DFT results

rev-vdW-DF2 predicts that H2 on an otherwise clean W(110) surface (coverage 0.88 × 10¹⁴ cm⁻², molecular state) (remark: partly dissociated, with a bond stretched by over 18%; at best metastable, as a reacted form is lower in r2SCAN+rVV10) has a length of the shortest adsorbate-to-surface H-W bond of 1.90 Å.